Computed values

an optimally tuned hybrid with spin-orbit coupling gives orthorhombic Sr2PdO3 [#71] a calculated Eg of 2.37 eV.